1. CaAl2Si2-type BaCd2As2 (P-3m1): PBEsol volume 27 Å³/atom
2. 3C-SiC (F-43m), +2.4% uniaxial strain along [110], other dimensions held: MS2 theoretical smallest direct gap 4.628 eV; vs measured: unstrained SiC (3C, F-43m): smallest direct gap 6.0 eV (298 K)